DFT results

| Compound | Symmetry | System | Theory | ⟨d(Li–Se)⟩ over 2 neighbours for the defect's Li with the shorter nearest Se separation (64-site supercell, one k-point) [Å] | Mean lithium–selenium neighbour distance (3 neighbours), defect's Li lying farther from its nearest Se, 64-site cell, single-k-point sampling [Å] |
|---|---|---|---|---|---|
| zinc-blende ZnSe | No. 216 | lithium on the zinc site paired with lithium on the zinc site, Cs geometry, charge q = 0 | RPBE at r2SCAN's lattice | 2.348 | 2.439 |